[DFT (r2SCAN)] CoCuAl2 (Cmme), (011) facet, NM calculation: E_surf = 2.00 J m-2